Formula; Case; Method; Remark; Result
the reaction cyclo[CH(CH2CH3)CH2CH2CH2CH2]* → cyclo[C(CH2CH3)CH2CH2CH2CH2]* + H* on Ru(10-11); -; harmonic transition-state theory on RPBE//rev-vdW-DF2; the reactant is unbound in this method, so this means little; "log10 of the forward rate constant in s⁻¹ (200 °C) 2.8; log10 of the forward rate constant in s⁻¹ (300 °C) 4.4; log10 of the forward rate constant in s⁻¹ (400 °C) 5.5"
cyclo[CCCHCHCHCH]* + * → cyclo[CCCCHCHCH]* + H* over Mo(321); -; harmonic transition-state theory on optB88-vdW//rev-vdW-DF2; the same calculation in rev-vdW-DF2 missed its lab check on barriers; "log10 of the forward rate constant in s⁻¹ (200 °C) 4.0; log10 of the forward rate constant in s⁻¹ (300 °C) 5.6; log10 of the forward rate constant in s⁻¹ (400 °C) 6.7; log10 of the backward rate constant in s⁻¹ (300 °C, per site at unit coverages) 4.4"
dissociation step *CF2C(O)CC(CF3)O → *CF3C(O)CCO + *CF2 on the (211) facet of Ir; -; harmonic transition-state theory on RPBE//rev-vdW-DF2; -; "log10 of the forward rate constant in s⁻¹ (200 °C) 8.6; log10 of the forward rate constant in s⁻¹ (300 °C) 9.5; log10 of the forward rate constant in s⁻¹ (400 °C) 10.2; log10 of the backward rate constant in s⁻¹ (300 °C, per site at unit coverages) 4.7"
the reaction SiOC(CH3)(CHC(CH3)(O))* → acac* + Si* on Rh(111); acac: acetylacetonate; harmonic transition-state theory on RPBE//rev-vdW-DF2; -; "log10 of the forward rate constant in s⁻¹ (200 °C) 4.9; log10 of the forward rate constant in s⁻¹ (300 °C) 6.4; log10 of the forward rate constant in s⁻¹ (400 °C) 7.4; log10 of the backward rate constant in s⁻¹ (300 °C, per site at unit coverages) 9.5"